Calculated properties

We ran r2SCAN on HfZrC2 (P4/mmm) (remark: doubtful: it includes the strain energy of another functional's geometry) and found that its formation energy referenced to the Fm-3m phases of ZrC and HfC is 3.072 meV per atom.